DFT results

Ag on In's site in InAl3P4 in P-43m (an ordered alloy) was studied in r2SCAN, where its QTAIM charge of the Ag atom with the defect in the -2 charge state equals 0.11 e.
Within r2SCAN+rVV10, an Ag-for-Bi substitution in rhombohedral Bi2Se3 in R-3m, No. 166 is found to have a QTAIM charge of the Ag atom with the defect in the -1 charge state of 0.43 e and a QTAIM charge of the Ag atom with the defect in the -2 charge state of 0.30 e.